Compound; Functional; Energy difference ΔE with respect to the starting configuration [eV]
Si: the Si(001) surface with 1 B, 2 P and 1 H added, structure 590a42; r2SCAN; -1.92